formula	method	remark	activation barrier from the adsorbed reactant [eV]
the reaction HCO* → CH* + O* on Al-terminated θ-CuAl2(001)	optB88-vdW//rev-vdW-DF2	the same calculation in rev-vdW-DF2 missed its lab check	0.53